| Formula | Space group | Theory | DOS within ~0.4 eV of EF [states/eV per atom] |
|---|---|---|---|
| Al₃LaC₃ | P6₃/mmc, No. 194 | GGA-PBEsol | 0.181 |
| Sn₆SiC₅ | Cm, No. 8 | DFT-LDA | 0.258 |
| Mo₃VSe₈ | Imm2, No. 44 | DFT-LDA | 0.360 |
| TaCu₃As₂I₂ | Cm, No. 8 | GGA-PBE | 0.303 |